Calculated properties

## MgB4 (Pnma)
G₀W₀@r²SCAN results
calculated smallest direct gap from G₀W₀, neglecting the electron–hole interaction: 1.20 eV

## NaC6O3N3H15Br (P31c)
G₀W₀@r²SCAN results
calculated smallest direct gap from G₀W₀, neglecting the electron–hole interaction: 7.62 eV

## Nd3AlSe6 (Cmc2_1)
G₀W₀@r²SCAN results
remark: 4f levels left out
calculated smallest direct gap from G₀W₀, neglecting the electron–hole interaction: 3.12 eV